DFT results

1. HfSiO4 in F-43m, -2.25% biaxial strain in the (001) plane: HSE06@PBE theoretical lowest direct bandgap 6.329 eV
2. TiTaSi4 in No. 38: DFT (PBEsol) unit-cell edge length a 3.578 Å, length of lattice vector b 3.534 Å, lattice parameter c 13.58 Å, density 6.596 g cm⁻³, avg. NN distance rNN 2.506 Å